tetragonal intermetallic Dy2Cu2In [P4/mbm]; r2SCAN; ω_p 3.82 eV; rms electron group velocity at E_F 3.88 ×10⁵ m/s; resistivity–mean free path product (ρλ) 14.2 ×10⁻¹⁶ Ω m²; minimum plasma energy ħω_p 3.16 eV; maximum plasma frequency 4.87 eV; ρ × λ (best axis) 9.74 ×10⁻¹⁶ Ω m²
tetragonal intermetallic Pd5SnBi [P4/mmm]; r2SCAN; ω_p 4.40 eV; rms electron group velocity at E_F 6.85 ×10⁵ m/s; resistivity–mean free path product (ρλ) 18.0 ×10⁻¹⁶ Ω m²; minimum plasma energy ħω_p 4.04 eV; maximum plasma frequency 5.06 eV; ρ × λ (best axis) 14.4 ×10⁻¹⁶ Ω m²
orthorhombic intermetallic TiPd6Au2 [Fmmm]; r2SCAN; ω_p 4.85 eV; rms electron group velocity at E_F 5.76 ×10⁵ m/s; resistivity–mean free path product (ρλ) 13.0 ×10⁻¹⁶ Ω m²; minimum plasma energy ħω_p 4.30 eV; maximum plasma frequency 5.22 eV; ρ × λ (best axis) 11.4 ×10⁻¹⁶ Ω m²
tetragonal dysprosium platinum germanide (DyPt2Ge2) [I4/mmm]; r2SCAN; ω_p 5.29 eV; rms electron group velocity at E_F 6.42 ×10⁵ m/s; resistivity–mean free path product (ρλ) 12.1 ×10⁻¹⁶ Ω m²; minimum plasma energy ħω_p 4.90 eV; maximum plasma frequency 5.99 eV; ρ × λ (best axis) 10.2 ×10⁻¹⁶ Ω m²
WFeNi2 [I4/mmm]; r2SCAN; ω_p 4.12 eV; rms electron group velocity at E_F 3.45 ×10⁵ m/s; resistivity–mean free path product (ρλ) 11.1 ×10⁻¹⁶ Ω m²; minimum plasma energy ħω_p 3.86 eV; maximum plasma frequency 4.25 eV; ρ × λ (best axis) 10.5 ×10⁻¹⁶ Ω m²
cubic intermetallic MoCr4Ga [F-43m]; r2SCAN; ω_p 4.62 eV; rms electron group velocity at E_F 4.30 ×10⁵ m/s; resistivity–mean free path product (ρλ) 10.2 ×10⁻¹⁶ Ω m²
rhombohedral zirconium titanium oxide (Zr6Ti12O) [R-3m]; r2SCAN; ω_p 2.47 eV; rms electron group velocity at E_F 2.25 ×10⁵ m/s; resistivity–mean free path product (ρλ) 19.2 ×10⁻¹⁶ Ω m²; minimum plasma energy ħω_p 2.32 eV; maximum plasma frequency 2.74 eV; ρ × λ (best axis) 15.0 ×10⁻¹⁶ Ω m²
ScMgGe2 [P4/mmm]; r2SCAN; ω_p 6.91 eV; rms electron group velocity at E_F 8.49 ×10⁵ m/s; resistivity–mean free path product (ρλ) 9.56 ×10⁻¹⁶ Ω m²; minimum plasma energy ħω_p 5.64 eV; maximum plasma frequency 7.47 eV; ρ × λ (best axis) 8.48 ×10⁻¹⁶ Ω m²